Relaxed structures from a DFT study of one Pb atom on free-standing monolayer 1H-WS2 with O in place of one S of the upper face

They can include metastable forms and reference structures, such as a clean host or a free molecule. Learned potentials proposed many of the starting structures, and made any amorphous part.

A slab (OPbS53W27), relaxed in r2SCAN+rVV10:
82
Lattice="14.2655 8.2362 0 -14.2655 8.2362 0 0 0 17" pbc="T T F"
S -0.001 0.007 5.912
S -1.597 2.751 6.023
S 1.594 2.751 6.023
S -11.093 8.254 6.024
S 11.091 8.254 6.024
S -1.578 13.727 6.027
S 1.576 13.727 6.027
S -4.761 2.756 6.068
S 4.759 2.756 6.068
S -9.512 5.499 6.063
S -6.343 5.502 6.076
S -3.175 5.497 6.072
S -0.001 5.5 6.062
S 3.172 5.497 6.072
S 6.341 5.502 6.076
S 9.509 5.498 6.063
S -7.927 8.249 6.072
S -4.756 8.245 6.083
S -1.588 8.243 6.077
S 1.585 8.243 6.077
S 4.754 8.245 6.083
S 7.925 8.249 6.072
S -6.338 10.99 6.077
S -3.167 10.989 6.074
S -0.001 10.985 6.071
S 3.164 10.989 6.074
S 6.335 10.99 6.077
W -1.544 0.899 7.539
W 1.541 0.899 7.539
W -0.001 14.7 7.543
W -0.001 3.64 7.6
W -6.343 3.67 7.637
W -3.159 3.655 7.62
W 3.157 3.655 7.62
W 6.341 3.67 7.637
W -11.121 6.428 7.602
W -7.934 6.419 7.634
W -4.757 6.41 7.641
W -1.587 6.405 7.634
W 1.585 6.405 7.634
W 4.754 6.41 7.641
W 7.932 6.419 7.634
W 11.119 6.428 7.602
W -9.53 9.157 7.62
W -6.345 9.162 7.642
W -3.168 9.162 7.643
W -0.001 9.157 7.639
W 3.165 9.162 7.643
W 6.342 9.162 7.642
W 9.528 9.157 7.62
W -4.748 11.909 7.635
W -1.579 11.922 7.623
W 1.577 11.922 7.624
W 4.746 11.909 7.635
O -0.001 0.01 8.659
S -4.742 2.746 9.189
S -1.551 2.681 9.163
S 1.548 2.681 9.163
S 4.74 2.746 9.189
S -9.539 5.515 9.185
S -6.349 5.5 9.201
S -3.164 5.479 9.196
S -0.001 5.466 9.183
S 3.162 5.478 9.196
S 6.346 5.5 9.201
S 9.537 5.515 9.185
S -7.948 8.249 9.196
S -4.757 8.244 9.204
S -1.584 8.237 9.202
S 1.581 8.237 9.202
S 4.754 8.244 9.204
S 7.946 8.249 9.196
S -11.177 8.251 9.164
S 11.174 8.251 9.164
S -6.337 10.996 9.201
S -3.158 11.006 9.198
S -0.001 11.004 9.193
S 3.155 11.006 9.198
S 6.335 10.996 9.201
S -1.542 13.801 9.167
S 1.54 13.801 9.167
Pb -0.004 0.019 11.088

A slab (OPbS53W27), relaxed in r2SCAN+rVV10:
82
Lattice="14.2655 8.2362 0 -14.2655 8.2362 0 0 0 17" pbc="T T F"
S 0.018 0.012 5.524
S -4.744 2.759 5.702
S -1.578 2.752 5.666
S 1.614 2.75 5.667
S 4.777 2.759 5.703
S -9.49 5.5 5.695
S -6.323 5.502 5.713
S -3.155 5.498 5.708
S 0.017 5.505 5.695
S 3.187 5.499 5.708
S 6.349 5.501 5.701
S 9.523 5.5 5.692
S -7.911 8.248 5.708
S -4.738 8.246 5.716
S -1.569 8.244 5.712
S 1.603 8.247 5.713
S 4.771 8.247 5.717
S -11.078 8.26 5.667
S 7.941 8.257 5.695
S 11.114 8.268 5.653
S -6.328 10.985 5.7
S -3.145 10.986 5.695
S 0.017 10.986 5.702
S 3.183 10.993 5.708
S 6.355 10.993 5.712
S -1.549 13.729 5.653
S 1.594 13.731 5.666
W -1.508 0.891 7.177
W 1.54 0.89 7.181
W 0.018 3.652 7.234
W -11.095 6.427 7.233
W 11.146 6.436 7.214
W 0.017 14.723 7.177
W -6.324 3.671 7.274
W -3.145 3.655 7.259
W 3.18 3.656 7.259
W 6.362 3.674 7.269
W -7.916 6.419 7.27
W -4.737 6.412 7.277
W -1.567 6.408 7.269
W 1.6 6.409 7.27
W 4.77 6.411 7.275
W 7.933 6.429 7.252
W -9.51 9.163 7.259
W -6.329 9.164 7.274
W -3.149 9.167 7.274
W 0.016 9.162 7.273
W 3.183 9.166 7.277
W 6.363 9.163 7.274
W 9.545 9.158 7.254
W -4.732 11.893 7.252
W -1.564 11.925 7.253
W 1.592 11.923 7.258
W 4.765 11.913 7.269
O 0.015 0.01 8.259
S -4.725 2.743 8.825
S -1.536 2.688 8.789
S 1.57 2.689 8.791
S 4.764 2.752 8.826
S -9.52 5.517 8.82
S -6.329 5.502 8.837
S -3.146 5.481 8.832
S 0.017 5.471 8.82
S 3.179 5.482 8.832
S 6.368 5.505 8.834
S 9.554 5.517 8.793
S -7.929 8.25 8.832
S -4.738 8.248 8.837
S -1.567 8.242 8.836
S 1.599 8.242 8.837
S 4.773 8.247 8.838
S 7.964 8.244 8.83
S 11.186 8.246 8.787
S -11.153 8.253 8.791
S -6.315 11 8.834
S -3.145 11.013 8.83
S 0.012 11.01 8.825
S 3.173 11.01 8.832
S 6.353 10.996 8.836
S -1.532 13.802 8.787
S 1.559 13.8 8.789
Pb -4.637 13.785 11.476

A slab (OPbS53W27), relaxed in r2SCAN+rVV10:
82
Lattice="14.2655 8.2362 0 -14.2655 8.2362 0 0 0 17" pbc="T T F"
S 0.023 16.455 5.535
S -1.578 2.731 5.683
S 1.621 2.727 5.674
S -9.489 5.478 5.712
S -6.323 5.482 5.73
S -3.156 5.486 5.713
S 0.021 5.492 5.701
S 3.191 5.477 5.726
S 6.359 5.482 5.732
S -11.077 8.238 5.685
S -7.909 8.229 5.726
S -4.739 8.228 5.735
S -1.568 8.225 5.731
S 1.606 8.226 5.731
S 4.774 8.226 5.736
S 7.946 8.229 5.727
S 11.108 8.233 5.673
S -9.486 10.974 5.721
S -6.321 10.97 5.732
S -3.149 10.97 5.726
S 0.018 10.964 5.721
S 3.185 10.97 5.728
S 6.355 10.97 5.731
S 9.516 10.972 5.708
S -4.741 13.713 5.712
S -1.557 13.708 5.684
S 1.594 13.707 5.684
W 0.034 3.641 7.236
W -12.729 9.108 7.194
W 12.758 9.087 7.182
W -3.136 14.642 7.248
W 0.02 14.701 7.196
W -3.163 3.645 7.259
W 3.18 3.632 7.275
W -11.095 6.404 7.251
W -7.916 6.398 7.287
W -4.734 6.393 7.292
W -1.566 6.381 7.282
W 1.6 6.388 7.285
W 4.772 6.392 7.296
W 7.953 6.397 7.288
W -9.509 9.143 7.277
W -6.327 9.141 7.296
W -3.15 9.144 7.295
W 0.019 9.141 7.292
W 3.187 9.144 7.297
W 6.363 9.142 7.296
W 9.552 9.145 7.273
W -7.907 11.887 7.293
W -4.73 11.891 7.288
W -1.557 11.899 7.277
W 1.593 11.899 7.278
W 4.767 11.892 7.288
W 7.945 11.883 7.29
O 0.015 16.459 8.276
S -4.718 2.73 8.845
S -1.538 2.671 8.784
S 1.564 2.669 8.808
S 0.018 5.444 8.836
S -9.519 5.497 8.838
S -3.144 5.456 8.847
S 3.179 5.46 8.849
S -11.156 8.233 8.806
S 7.97 8.231 8.848
S 11.196 8.234 8.808
S -9.506 10.964 8.847
S 0.017 10.985 8.847
S -4.708 13.733 8.837
S -1.525 13.778 8.806
S 1.561 13.778 8.808
S -6.327 5.481 8.852
S 6.365 5.482 8.856
S -7.93 8.228 8.851
S -4.737 8.225 8.857
S -1.565 8.214 8.852
S 1.601 8.218 8.855
S 4.775 8.225 8.859
S -6.318 10.976 8.855
S -3.139 10.987 8.851
S 3.176 10.988 8.851
S 6.356 10.976 8.855
Pb -1.562 2.666 11.465

A slab (OPbS53W27), relaxed in r2SCAN+rVV10:
82
Lattice="14.2655 8.2362 0 -14.2655 8.2362 0 0 0 17" pbc="T T F"
Pb 10.964 8.253 5.582
S 0.014 0.015 8.102
S -1.58 2.748 8.24
S 1.614 2.752 8.241
S -11.077 8.262 8.24
S -1.561 13.736 8.243
S 1.588 13.735 8.242
S -4.744 2.756 8.277
S 4.779 2.762 8.275
S -9.49 5.501 8.267
S -6.322 5.504 8.286
S -3.155 5.496 8.283
S 0.018 5.506 8.268
S 3.191 5.501 8.281
S 6.362 5.508 8.288
S 9.53 5.505 8.269
S -4.737 8.248 8.29
S -1.57 8.248 8.286
S 1.604 8.249 8.286
S 4.773 8.25 8.291
S -7.909 8.252 8.281
S 7.949 8.255 8.283
S 11.111 8.262 8.266
S -6.32 10.994 8.286
S -3.149 10.995 8.283
S 0.017 10.989 8.276
S 3.184 10.995 8.281
S 6.357 10.993 8.288
W -1.49 0.903 9.767
W 1.543 0.891 9.756
W -6.321 3.674 9.85
W -3.146 3.652 9.836
W 0.015 3.654 9.808
W 3.182 3.658 9.832
W 6.358 3.673 9.847
W -11.094 6.429 9.806
W -7.916 6.421 9.842
W -1.565 6.41 9.842
W 1.602 6.41 9.842
W 7.956 6.425 9.847
W -9.51 9.166 9.832
W -6.326 9.164 9.85
W 0.017 9.164 9.847
W 9.527 9.175 9.849
W -4.733 11.916 9.845
W -1.556 11.925 9.835
W 1.592 11.923 9.833
W 4.765 11.916 9.843
W -3.136 14.646 9.824
W 0.013 14.727 9.758
W -4.737 6.415 9.851
W 4.771 6.416 9.85
W -3.15 9.166 9.851
W 3.185 9.168 9.85
W 6.362 9.162 9.853
O -14.239 8.247 10.845
S -1.534 2.698 11.374
S 1.571 2.692 11.364
S -4.727 2.759 11.414
S 4.761 2.751 11.401
S -9.52 5.52 11.393
S -6.33 5.506 11.41
S -3.144 5.483 11.405
S 0.019 5.473 11.393
S 3.18 5.484 11.405
S 6.364 5.505 11.409
S 9.549 5.514 11.405
S -4.738 8.248 11.413
S -1.565 8.242 11.41
S 1.6 8.243 11.409
S 4.77 8.249 11.414
S 7.956 8.25 11.418
S -11.149 8.254 11.364
S -7.929 8.252 11.404
S 11.186 8.255 11.365
S -6.319 10.997 11.41
S -3.14 11.01 11.406
S 0.018 11.007 11.402
S 3.174 11.012 11.406
S 6.353 11 11.411
S -1.521 13.796 11.376
S 1.562 13.801 11.364

A slab (OPbS53W27), relaxed in r2SCAN+rVV10:
82
Lattice="14.2655 8.2362 0 -14.2655 8.2362 0 0 0 17" pbc="T T F"
Pb 0.003 5.55 5.594
S -0.001 16.451 8.086
S -1.592 2.72 8.226
S 1.591 2.72 8.226
S -11.097 8.228 8.225
S 11.095 8.228 8.225
S -1.574 13.698 8.224
S 1.573 13.698 8.224
S -6.34 5.471 8.27
S -3.168 5.469 8.268
S -0.001 5.473 8.278
S 3.167 5.469 8.268
S 6.338 5.471 8.27
S -7.928 8.219 8.265
S -4.755 8.214 8.277
S -1.587 8.208 8.271
S 1.586 8.208 8.272
S 4.754 8.214 8.277
S 7.927 8.219 8.265
S -0.001 10.948 8.262
S -9.511 10.966 8.263
S -6.341 10.959 8.269
S -3.167 10.959 8.266
S 3.166 10.959 8.266
S 6.34 10.959 8.269
S 9.509 10.966 8.263
S -4.759 13.703 8.251
S 4.758 13.703 8.251
W -12.742 9.094 9.741
W 12.74 9.094 9.741
W -0.001 14.691 9.738
W -3.158 3.626 9.821
W -0.001 3.6 9.806
W 3.156 3.626 9.821
W -7.934 6.388 9.826
W -4.754 6.378 9.837
W -1.601 6.386 9.843
W 1.6 6.386 9.843
W 4.752 6.378 9.837
W 7.933 6.388 9.826
W -9.529 9.131 9.816
W -6.346 9.131 9.835
W -3.166 9.134 9.837
W -0.001 9.123 9.836
W 3.165 9.134 9.837
W 6.345 9.131 9.835
W 9.528 9.131 9.816
W -7.926 11.876 9.831
W -4.751 11.88 9.826
W -1.576 11.889 9.816
W 1.575 11.889 9.816
W 4.749 11.88 9.826
W 7.925 11.876 9.831
W -3.153 14.629 9.79
W 3.152 14.629 9.79
O -0.001 16.45 10.82
S -11.169 8.217 11.348
S 11.168 8.217 11.348
S -1.544 13.766 11.348
S 1.543 13.766 11.348
S -1.558 2.65 11.359
S 1.556 2.65 11.359
S -3.17 5.448 11.402
S -0.001 5.438 11.378
S 3.169 5.448 11.402
S -6.349 5.47 11.394
S 6.348 5.47 11.394
S -7.948 8.217 11.39
S -4.757 8.215 11.398
S -1.586 8.216 11.406
S 1.585 8.217 11.406
S 4.755 8.215 11.398
S 7.947 8.217 11.39
S -9.524 10.952 11.385
S -6.337 10.965 11.394
S -3.159 10.979 11.39
S -0.001 10.974 11.385
S 3.158 10.979 11.39
S 6.336 10.965 11.394
S 9.523 10.952 11.385
S -4.729 13.721 11.375
S 4.728 13.721 11.375

A slab (OPbS53W27), relaxed in r2SCAN+rVV10:
82
Lattice="14.2655 8.2362 0 -14.2655 8.2362 0 0 0 17" pbc="T T F"
Pb -0.008 0.011 5.518
S -0.001 0.022 8.187
S -4.761 2.77 8.347
S -1.598 2.756 8.313
S 1.596 2.756 8.313
S 4.759 2.77 8.347
S -9.513 5.514 8.34
S -0.001 5.511 8.34
S 9.511 5.514 8.34
S -11.1 8.274 8.313
S 11.098 8.274 8.313
S -0.001 10.998 8.347
S -1.57 13.744 8.313
S 1.568 13.744 8.313
S -6.342 5.514 8.355
S -3.173 5.509 8.351
S 3.171 5.509 8.351
S 6.34 5.514 8.355
S -7.929 8.262 8.351
S -4.756 8.258 8.36
S -1.587 8.256 8.355
S 1.585 8.256 8.355
S 4.754 8.258 8.36
S 7.927 8.262 8.351
S -6.339 11.004 8.355
S -3.167 11.004 8.351
S 3.165 11.004 8.351
S 6.337 11.004 8.355
W -1.54 0.911 9.841
W 1.538 0.91 9.841
W -0.001 14.717 9.842
W -6.342 3.683 9.917
W -3.163 3.668 9.905
W -0.001 3.656 9.881
W 3.161 3.668 9.904
W 6.34 3.683 9.917
W -11.119 6.441 9.881
W -7.935 6.432 9.912
W -4.755 6.424 9.92
W -1.585 6.419 9.912
W 1.583 6.419 9.912
W 4.753 6.424 9.92
W 7.932 6.432 9.912
W 11.117 6.441 9.881
W -9.528 9.174 9.904
W -6.345 9.175 9.92
W -3.168 9.176 9.92
W -0.001 9.172 9.917
W 3.166 9.176 9.92
W 6.343 9.175 9.92
W 9.526 9.174 9.904
W -4.749 11.924 9.912
W -1.577 11.933 9.905
W 1.575 11.933 9.905
W 4.747 11.924 9.912
O -0.001 0.022 10.896
S -1.557 2.708 11.446
S 1.555 2.708 11.446
S -11.162 8.263 11.446
S 11.16 8.263 11.446
S -1.549 13.804 11.446
S 1.547 13.804 11.446
S -4.745 2.761 11.472
S 4.743 2.761 11.472
S -9.539 5.529 11.462
S -6.348 5.514 11.479
S -3.164 5.495 11.476
S -0.001 5.481 11.462
S 3.162 5.495 11.476
S 6.346 5.514 11.479
S 9.537 5.529 11.462
S -7.946 8.261 11.476
S -4.756 8.258 11.482
S -1.584 8.251 11.479
S 1.582 8.251 11.479
S 4.754 8.258 11.482
S 7.943 8.261 11.476
S -6.336 11.009 11.479
S -3.159 11.019 11.476
S -0.001 11.017 11.472
S 3.157 11.019 11.476
S 6.334 11.009 11.479
